Computed values

RuPt12Pd3 (P4/mmm), point defect Ga(Pt) (site 3 of 5), 1/24 substitution by PBEsol+DMFT -> largest lasting magnetic moment of any d shell in the paramagnetic regime 0.345 μB, largest instantaneous d-shell moment m_inst 1.590 μB